First-principles data

HSE run on Cs2FI (space group P4/mbm), (100) surface, 8.7 Å film finished: ionization energy = 4.04 eV